Computed values

At the PBEsol level, HfSi₅N₈ [#6] (+2.4% biaxial strain in the (001) plane) shows a longest distance from N to its first shell of neighbours of 1.820 Å and a strain normal to the (001) plane of -1.882 %.
At the rev-vdW-DF2 level, Ge₃Ti₅C₅Sn₃ [#156] shows an energy of formation of 0.28 eV per atom.
According to PBE, Cu₂SeSO₈ [#38] (-2% biaxial strain in the (001) plane) has a net moment of 0.17 μB per atom.
At the PET-OMat-S (machine-learned potential) level, ordered Si₀.₃₇₅Ge₀.₆₂₅ [#25] (-1.5% biaxial strain in the (100) plane) shows a volume of 21.9 Å³ per atom.